Simulation summary

Compound, Space group, Functional, Result
K3Ca2NpO6, C2/m, DFT-r2SCAN, electron mass (along a) 7.2 m_e; electron mass (along b) 9.8 m_e
ordered Hf0.75Zr0.25O2, #121, DFT-r2SCAN, electron mass (in the ab plane) 0.90 m_e; electron mass (along c) 3.4 m_e
Al2Sn(BO3)2F2, I41/amd, DFT-r2SCAN, electron mass (in the ab plane) 1.5 m_e; electron mass (along c) 1.2 m_e
barium lanthanum aluminum sulfide (Ba2LaAlS5), #36, r2SCAN+rVV10, electron mass (along a) 0.37 m_e; electron mass (along c) 0.53 m_e; electron mass (along b) 1.4 m_e
sodium iron oxide (Na4Fe2O5), #14, r2SCAN+U, electron mass (at 4° from the normal to the bc plane) 0.69 m_e; electron mass (along b) 0.79 m_e; electron mass (at 4° from c) 0.85 m_e
CsPdP2O7, #5, DFT-r2SCAN, electron mass (along b) 3.4 m_e; electron mass (along a) 4.4 m_e
NaBaPtH3, P63/mmc, DFT-r2SCAN, electron mass (in the ab plane) 0.56 m_e; electron mass (along c) 0.26 m_e
lithium silver rhodium fluoride (Li2AgRhF8), #65, DFT-r2SCAN, electron mass (along a) 25 m_e; electron mass (along b) 25 m_e
Tl3Y3NpSe8, R-3m, r2SCAN+rVV10, electron mass (in the ab plane) 2.9 m_e
potassium tantalum fluoride (K2TaF7), #62, DFT-r2SCAN, electron mass (along b) 8.7 m_e; electron mass (along a) 34 m_e
CsNiPS4, #140, r2SCAN+rVV10, electron mass (in the ab plane) 1.3 m_e; electron mass (along c) 1.0 m_e
columbite-type ZnV2O6, -, DFT-r2SCAN, electron mass (along b) 3.8 m_e; electron mass (along c) 3.9 m_e; electron mass (along a) 8.6 m_e
potassium thallium indium chloride (K3TlIn2Cl6), #12, r2SCAN+rVV10, electron mass (along b) 0.45 m_e; electron mass (at 23° from [101]) 0.46 m_e; electron mass (at 19° from [10−1]) 0.66 m_e
C4H4BrCu3N6, P-1, r2SCAN+rVV10, electron mass (at 2° from [1−1−1]) 1.1 m_e; electron mass (at 30° from [11−1]) 2.5 m_e; electron mass (at 24° from a) 8.8 m_e
LiSrBO3, P21/c, DFT-r2SCAN, electron mass (at 4° from a) 0.51 m_e; electron mass (along b) 0.58 m_e; electron mass (at 4° from the normal to the ab plane) 0.62 m_e
lithium strontium molybdenum oxide (Li3Sr2MoO6), #12, r2SCAN+U, electron mass (along b) 17 m_e; electron mass (at 4° from [10−1]) 33 m_e
Rb2NaAsO4, #11, DFT-r2SCAN, electron mass (at 23° from a) 0.43 m_e; electron mass (across that direction) 0.45 m_e
potassium lead neptunium sulfide (K2PbNp3S8), #160, r2SCAN+rVV10, electron mass (in the ab plane) 20 m_e; electron mass (along c) 12 m_e
strontium calcium cobalt nitride (SrCa4Co2N4), #130, DFT-r2SCAN, electron mass (in the ab plane) 1.3 m_e; electron mass (along c) 2.2 m_e
NaIn2SbO6, #146, DFT-r2SCAN, electron mass (in the ab plane) 0.26 m_e; electron mass (along c) 0.28 m_e
SrZnOTe, #19, DFT-r2SCAN, electron mass (along c) 0.23 m_e; electron mass (along a) 0.26 m_e; electron mass (along b) 0.27 m_e
MnHClF2, P21/m, r2SCAN+U+rVV10, electron mass (at 13° from the normal to the ab plane) 0.45 m_e; electron mass (at 13° from a) 0.54 m_e; electron mass (along b) 0.55 m_e
C8H5F2N3S, #14, r2SCAN+rVV10, electron mass (along a) 2.5 m_e; electron mass (normal to the ab plane) 16 m_e; electron mass (along b) 21 m_e
strontium chromium fluoride (Sr5Cr3F19), #1, r2SCAN+U, electron mass (along a) 0.91 m_e